Simulation summary

When Sn₂TaSe₄Te₂ in P3m1 is calculated with HSE06+D3(BJ), the average DOS within approximately ±0.2 eV of the Fermi level is 0.284 states/eV per atom.